Calculated properties

r2SCAN+rVV10 with HSE06 band edges predicts that Fm-3m SrO(100) with a P6₃/mmc Mo₂GaC(0001) overlayer (remark: this method failed a lab check: a barrier's change between two metals on one substrate) has a Schottky barrier height for electrons of 1.42 eV and a Schottky barrier height for holes of 3.36 eV.
r2SCAN+rVV10 predicts that Ca(001) on Al-ended Nb2AlC(0001) (211 MAX structure) has a work of separation of 1.66 J m⁻², a work of adhesion (lesser of the work of separation and twice the metal surface energy) of 1.10 J m⁻², a Young contact angle θ_Y of 0 ° and an interfacial separation of 2.31 Å.
r2SCAN+rVV10 with HSE06 band edges predicts that ML SnS₂ supported on ZrSiS (remark: this method failed a lab check: a barrier's change between two contacts, against spectra) has a Schottky barrier height for electrons of 0.278 eV and a Schottky barrier height for holes of 2.185 eV.
r2SCAN+rVV10 gives N-terminated Ti₃AlN(001) with a Nb(110) overlayer a work of separation of 3.54 J m⁻², a work of adhesion (lesser of the work of separation and twice the metal surface energy) of 3.54 J m⁻², a Young contact angle θ_Y of 65 ° and an interfacial separation of 2.13 Å.